Simulation summary

Crystal, Space group, System, Functional, Remark, Result
Al3Sb2As, Cmcm, -, vdW-DF-cx, -, mean density of states in a window of roughly ±0.4 eV centred on EF 0.332 states/eV per atom
Y2Ni3ZnGe4, P-4m2, -, PBEsol, -, mean atomic volume 15.9 Å³ per atom
TiAl7, Fm-3m, -, HSE06, doubtful, θD from elastic constants 428.8 K
Zr3PtS6Se2, P3m1, -3% biaxial strain in the (0001) plane, rev-vdW-DF2, -, mean atomic volume 21.7 Å³ per atom
InSbF6, C2/m, -, r²SCAN+D3(BJ), doubtful, CBM effective mass 0.59 m_0
AuIn3As2S2, P-4m2, -, BEEF-vdW, -, lowest zone-center optical phonon frequency (negative if imaginary) -32.81 cm^-1
LaY5Bi6, C2/m, -0.8% [100] uniaxial strain, PBEsol, -, mean density of states in a window of roughly ±0.4 eV centred on EF 0.180 states/eV per atom; E_strain 0.366 meV atom⁻¹; uniaxial stress (tension positive) -0.469 GPa
AgAu2Fe4, Cmmm, -, PBEsol+DMFT, -, largest persistent d-electron local moment in the paramagnet 2.097 Bohr magnetons; maximum equal-time d-shell moment 2.510 Bohr magnetons